DFT results

The vacancy–Y complex (Va$_{O}$–Y$_{Zr}$) in monoclinic ZrO$_2$ (charge +1, on the O site with 3 Zr at 2.05 to 2.16 Å, atom: Y with 6 O at 2.16 to 2.31 Å, part of the defect) was studied in r²SCAN, where its ground-state partial charge on yttrium from Bader analysis equals 2.21 e.